## Mn substituting for Si at the (112)[1-10] symmetric tilt grain boundary in C11b MoSi2, substituting on the most compressed Si site, one solute atom per 0.82 nm²
r²SCAN results
remark: not checked against measurements
segregation energy E_seg (zero: solute substituting in bulk MoSi2, negative: bound): -0.14 eV